Simulation summary

Fe1 O8 P2 Sn1 (P2_1/m); r²SCAN+U; √⟨u_a²⟩ of Fe at 298 K 0.087 Å; square root of the b-axis mean-square displacement of Fe at 298 K 0.085 Å; Fe c-axis RMS displacement at 298 K 0.085 Å; √⟨u_a²⟩ of Sn at 298 K 0.068 Å; square root of the b-axis mean-square displacement of Sn at 298 K 0.067 Å; Sn c-axis RMS displacement at 298 K 0.069 Å
monoclinic copper germanium sulphide (Cc); DFT-r2SCAN; √⟨u_a²⟩ of S at 298 K 0.091 Å; square root of the b-axis mean-square displacement of S at 298 K 0.090 Å; S c-axis RMS displacement at 298 K 0.095 Å
Nd3 O7 Sb1 (Cmcm); DFT-r2SCAN; √⟨u_a²⟩ of O at 298 K 0.096 Å; square root of the b-axis mean-square displacement of O at 298 K 0.085 Å; O c-axis RMS displacement at 298 K 0.076 Å
Mg(HSeO3)2 (magnesium hydrogen selenite) (P2_1/c); DFT-r2SCAN; √⟨u_a²⟩ of Se at 298 K 0.099 Å; square root of the b-axis mean-square displacement of Se at 298 K 0.108 Å; Se c-axis RMS displacement at 298 K 0.100 Å; √⟨u_a²⟩ of O at 298 K 0.119 Å; square root of the b-axis mean-square displacement of O at 298 K 0.129 Å; O c-axis RMS displacement at 298 K 0.124 Å
Cl5 Cs2 Ir1 O1 (Cmcm); r²SCAN+rVV10; √⟨u_a²⟩ of Cs at 298 K 0.158 Å; square root of the b-axis mean-square displacement of Cs at 298 K 0.160 Å; Cs c-axis RMS displacement at 298 K 0.166 Å; √⟨u_a²⟩ of Ir at 298 K 0.124 Å; square root of the b-axis mean-square displacement of Ir at 298 K 0.129 Å; Ir c-axis RMS displacement at 298 K 0.125 Å
TiRhSn (Cm); DFT-r2SCAN; √⟨u_a²⟩ of Ti at 298 K 0.073 Å; square root of the b-axis mean-square displacement of Ti at 298 K 0.073 Å; Ti c-axis RMS displacement at 298 K 0.076 Å; √⟨u_a²⟩ of Rh at 298 K 0.069 Å; square root of the b-axis mean-square displacement of Rh at 298 K 0.072 Å; Rh c-axis RMS displacement at 298 K 0.069 Å
CaHfS3 (Pnma); DFT-r2SCAN; √⟨u_a²⟩ of Ca at 298 K 0.094 Å; square root of the b-axis mean-square displacement of Ca at 298 K 0.128 Å; Ca c-axis RMS displacement at 298 K 0.114 Å; √⟨u_a²⟩ of Hf at 298 K 0.079 Å; square root of the b-axis mean-square displacement of Hf at 298 K 0.081 Å; Hf c-axis RMS displacement at 298 K 0.086 Å
kappa-aluminum(III) oxide; DFT-r2SCAN; √⟨u_a²⟩ of Al at 298 K 0.057 Å; square root of the b-axis mean-square displacement of Al at 298 K 0.059 Å; Al c-axis RMS displacement at 298 K 0.059 Å; √⟨u_a²⟩ of O at 298 K 0.062 Å; square root of the b-axis mean-square displacement of O at 298 K 0.064 Å; O c-axis RMS displacement at 298 K 0.065 Å
Ba2 La1 O6 W1 (C2/m); r²SCAN+U; √⟨u_a²⟩ of W at 298 K 0.081 Å; square root of the b-axis mean-square displacement of W at 298 K 0.063 Å; W c-axis RMS displacement at 298 K 0.069 Å; √⟨u_a²⟩ of O at 298 K 0.124 Å; square root of the b-axis mean-square displacement of O at 298 K 0.127 Å; O c-axis RMS displacement at 298 K 0.112 Å
Ba2 Cl1 Cs1 S4 Sn1 (I4/mcm); r²SCAN+rVV10; S c-axis RMS displacement at 298 K 0.109 Å; root mean square atomic displacement (S, ⊥ c, 298 K) 0.128 Å; Cl c-axis RMS displacement at 298 K 0.133 Å; root mean square atomic displacement (Cl, ⊥ c, 298 K) 0.124 Å
Ba7Ga(BO3)6 (R-3); DFT-r2SCAN; Ba c-axis RMS displacement at 298 K 0.101 Å; root mean square atomic displacement (Ba, ⊥ c, 298 K) 0.104 Å; Ga c-axis RMS displacement at 298 K 0.081 Å; root mean square atomic displacement (Ga, ⊥ c, 298 K) 0.084 Å; B c-axis RMS displacement at 298 K 0.087 Å; root mean square atomic displacement (B, ⊥ c, 298 K) 0.093 Å
CsTeF5 (caesium pentafluorotellurate(IV)) (Pnma); DFT-r2SCAN; √⟨u_a²⟩ of Cs at 298 K 0.198 Å; square root of the b-axis mean-square displacement of Cs at 298 K 0.186 Å; Cs c-axis RMS displacement at 298 K 0.178 Å; √⟨u_a²⟩ of Te at 298 K 0.171 Å; square root of the b-axis mean-square displacement of Te at 298 K 0.152 Å; Te c-axis RMS displacement at 298 K 0.157 Å
Zn2GeSiP4 (I-4); DFT-r2SCAN; Zn c-axis RMS displacement at 298 K 0.094 Å; root mean square atomic displacement (Zn, ⊥ c, 298 K) 0.092 Å; Ge c-axis RMS displacement at 298 K 0.076 Å; root mean square atomic displacement (Ge, ⊥ c, 298 K) 0.077 Å; Si c-axis RMS displacement at 298 K 0.075 Å; root mean square atomic displacement (Si, ⊥ c, 298 K) 0.077 Å
Ga-1212 (Sr2YCu2GaO7); DFT-r2SCAN; √⟨u_a²⟩ of O at 298 K 0.093 Å; square root of the b-axis mean-square displacement of O at 298 K 0.089 Å; O c-axis RMS displacement at 298 K 0.087 Å
Ba3ZnB5O10(PO4) (BZBP) (Pmn2_1); DFT-r2SCAN; √⟨u_a²⟩ of B at 298 K 0.073 Å; square root of the b-axis mean-square displacement of B at 298 K 0.081 Å; B c-axis RMS displacement at 298 K 0.078 Å; √⟨u_a²⟩ of P at 298 K 0.073 Å; square root of the b-axis mean-square displacement of P at 298 K 0.075 Å; P c-axis RMS displacement at 298 K 0.080 Å
KFe2S3 (Cmcm); DFT-r2SCAN; √⟨u_a²⟩ of S at 298 K 0.145 Å; square root of the b-axis mean-square displacement of S at 298 K 0.170 Å; S c-axis RMS displacement at 298 K 0.122 Å
C4 N1 Zr5 (R-3m); DFT-r2SCAN; Zr c-axis RMS displacement at 298 K 0.049 Å; root mean square atomic displacement (Zr, ⊥ c, 298 K) 0.050 Å; C c-axis RMS displacement at 298 K 0.060 Å; root mean square atomic displacement (C, ⊥ c, 298 K) 0.059 Å; N c-axis RMS displacement at 298 K 0.062 Å; root mean square atomic displacement (N, ⊥ c, 298 K) 0.065 Å
Sr2FeGaO5 (Cmc21); r²SCAN+U; √⟨u_a²⟩ of Ga at 298 K 0.065 Å; square root of the b-axis mean-square displacement of Ga at 298 K 0.082 Å; Ga c-axis RMS displacement at 298 K 0.074 Å; √⟨u_a²⟩ of O at 298 K 0.085 Å; square root of the b-axis mean-square displacement of O at 298 K 0.092 Å; O c-axis RMS displacement at 298 K 0.085 Å
Cu2 O4 Y1 (C2/c); DFT-r2SCAN; √⟨u_a²⟩ of Y at 298 K 0.065 Å; square root of the b-axis mean-square displacement of Y at 298 K 0.060 Å; Y c-axis RMS displacement at 298 K 0.065 Å; √⟨u_a²⟩ of Cu at 298 K 0.069 Å; square root of the b-axis mean-square displacement of Cu at 298 K 0.057 Å; Cu c-axis RMS displacement at 298 K 0.070 Å
Be1 Br4 Tl2 (P2_1/m); r²SCAN+rVV10; √⟨u_a²⟩ of Tl at 298 K 0.189 Å; square root of the b-axis mean-square displacement of Tl at 298 K 0.224 Å; Tl c-axis RMS displacement at 298 K 0.173 Å; √⟨u_a²⟩ of Be at 298 K 0.159 Å; square root of the b-axis mean-square displacement of Be at 298 K 0.156 Å; Be c-axis RMS displacement at 298 K 0.150 Å
CaCuAs (P63/mmc); DFT-r2SCAN; Ca c-axis RMS displacement at 298 K 0.090 Å; root mean square atomic displacement (Ca, ⊥ c, 298 K) 0.095 Å; Cu c-axis RMS displacement at 298 K 0.111 Å; root mean square atomic displacement (Cu, ⊥ c, 298 K) 0.088 Å; As c-axis RMS displacement at 298 K 0.104 Å; root mean square atomic displacement (As, ⊥ c, 298 K) 0.076 Å
Ba5 O11 Ru2 (C2/c); DFT-r2SCAN; √⟨u_a²⟩ of O at 298 K 0.121 Å; square root of the b-axis mean-square displacement of O at 298 K 0.148 Å; O c-axis RMS displacement at 298 K 0.097 Å
Mn1 P1 Rb1 (P4/nmm); r²SCAN+rVV10; Rb c-axis RMS displacement at 298 K 0.122 Å; root mean square atomic displacement (Rb, ⊥ c, 298 K) 0.124 Å; Mn c-axis RMS displacement at 298 K 0.109 Å; root mean square atomic displacement (Mn, ⊥ c, 298 K) 0.090 Å; P c-axis RMS displacement at 298 K 0.110 Å; root mean square atomic displacement (P, ⊥ c, 298 K) 0.091 Å
Fe5B2P (I4/mcm); DFT-r2SCAN; Fe c-axis RMS displacement at 298 K 0.063 Å; root mean square atomic displacement (Fe, ⊥ c, 298 K) 0.063 Å; B c-axis RMS displacement at 298 K 0.071 Å; root mean square atomic displacement (B, ⊥ c, 298 K) 0.065 Å; P c-axis RMS displacement at 298 K 0.062 Å; root mean square atomic displacement (P, ⊥ c, 298 K) 0.063 Å